- KI (#225): DFT-r2SCAN D_calc 3.09 g/cm³, formation energy ΔEcp relative to the most competing phases -274 meV/atom, energy of cohesion 2.76 eV/atom [measured: density 3.13 g/cm³ (B1), cohesive energy 2.695 eV per atom (298 K)]
- Ti3SnO8 (100) (#65): DFT-r2SCAN E_surf 0.70 J/m^2
- KBiTe2 (R-3m): r2SCAN+rVV10 net magnetic moment μ 0.00 μB/atom
- Fe10GaB3 (#225): DFT-r2SCAN D_calc 7.29 g/cm³, formation energy ΔEcp relative to the most competing phases 103 meV/atom, energy of cohesion 4.95 eV/atom, electronic density of states at the Fermi level N(EF) 0.41 per eV per atom
- Ti2V2C3 (#12): DFT-r2SCAN D_calc 5.14 g/cm³, formation energy ΔEcp relative to the most competing phases -6 meV/atom, energy of cohesion 6.75 eV/atom, electronic density of states at the Fermi level N(EF) 0.38 per eV per atom
- AlB2-type ThSi2 (11-20): DFT-r2SCAN vacuum work function 3.70 eV
- CuMg2InS4 (#121): r2SCAN+rVV10 net magnetic moment μ 0.00 μB/atom
- In2GeBi2 (#2): r2SCAN+rVV10 V/N 28.2 Å^3/atom
- Mg2ScSbO6 (#146): G₀W₀@r2SCAN calculated smallest vertical QP gap minus fundamental QP gap (G₀W₀ without e–h interaction) 0.09 eV
- natisite-type Li2VSiO5: r2SCAN+U net magnetic moment μ 0.00 μB/atom
- Mn3CoGe (#198), double counting: fixed, bands: r2scan, kelvin: 600: r2SCAN+DMFT at 600 K with a fixed double counting share of the density of states projected onto magnetic ions at the poorer gap edge in dynamical mean-field theory (0 if there is no gap or a wide band sets it) 0.00 %
- Hf6NiAl2 (Ama2): DFT-r2SCAN formation energy per atom -0.37 eV/atom